Calculated properties

third TS of the Si-N hydrolysis of SiF3-NHSiH3 (Si3N4 cluster model) in water, 2 further explicit waters, in pure water, associative path; at this point: Si-O breaks and H transfer by ωB97M-V/SMD//B3LYP-D4 → Si-N Wiberg bond order (bond to the leaving group) 0.75, intrinsic atomic orbital charge on the central Si 1.96 e, intrinsic atomic orbital charge on the leaving N -1.19 e
the first intermediate in the aqueous cleavage of the Si-N bond of SiF3-NHSi(OH)3 (a cluster model of silicon nitride) by F⁻, 3 further explicit waters, etchant at 1 mol/L, associative path; at this point: adduct by ωB97M-V/SMD//B3LYP-D4 → Si-N Wiberg bond order (bond to the leaving group) 0.77, intrinsic atomic orbital charge on the central Si 2.00 e, intrinsic atomic orbital charge on the leaving N -1.23 e